First-principles data

HSE06 predicts that the (100) surface of tetragonal YIn6 (space group #125) (9.8 Å thick layer) has a work function of 3.9 eV.

r2SCAN+D3(BJ)-ATM gives a neutral gold monovacancy in orthorhombic NbRuAu (space group #63) (supercell of 36 atoms) a density of states within about 0.4 eV of the Fermi level of 0.510 states/eV per atom.

rev-vdW-DF2 gives V2Pd (space group P4/nmm) a density of states within about 0.4 eV of the Fermi level of 0.947 states/eV per atom.

MACE-MPA-0 (machine-learned potential) predicts that the (11-20) surface of hexagonal LiBeAs (space group #186) (7.7 Å thick layer) has a surface energy of 0.7 J/m2.

r2SCAN gives Ta2W3 (space group R-3m) a formation energy of -0.1 eV/atom.

LAK gives orthorhombic Al6P2As3Sb (space group #25) a calculated band gap of 1.2 eV.

SevenNet-0 (machine-learned potential) predicts that cubic MnNiSn (space group #216) has a formation energy of -0.1 eV/atom.

r2SCAN+D3(BJ) predicts that rhombohedral LaH2Cl (space group #166) has a hole mass (harmonic mean over directions) of 0.513 m_e.

r2SCAN gives calcium at the magnesium position in cubic MgRh2 (space group #227) (sublattice concentration 1/8) a lattice constant a of 7.273 Å, a mean distance from the doped site to its 16 nearest neighbours of 3.099 Å and a change in volume per atom of 1.486 %.

r2SCAN predicts that monoclinic V3Se4 (space group #12) has a mean distance from Se to its 4 nearest neighbours of 2.533 Å.

HSE06 predicts that cadmium at the calcium position in tetragonal Ca2MgPd3Sb4 (space group #115) (sublattice concentration 1/8) has a substitution energy of 2.9 eV.

LAK predicts that tetragonal B2AsP (space group #115) has a median energy of the optical transitions of 6.442 eV and an energy of mixing from BP and BAs in the F-43m structure of 19.99 meV/atom.

rev-vdW-DF2 predicts that monoclinic Bi4As4Se8Te3S (space group #6) has a formation energy of -0.2 eV/atom.

PBEsol gives La3Co3Sb (space group P63/m) a density of states within about 0.4 eV of the Fermi level of 1.246 states/eV per atom, a spin polarisation near the Fermi level of -41.39 % and a largest spin moment on one atom of 0.910 μB.

TM predicts that a film with its surfaces parallel to the (010) planes of Pt2B (≈8-Å-thick layer) has a work function of 5.0 eV.

HSE06 gives the (100) surface of InAl4Sb5 (space group I-4) (14.8 Å film) (remark: doubtful: it includes the strain energy of another functional's geometry) a surface energy of 0.9 J/m2.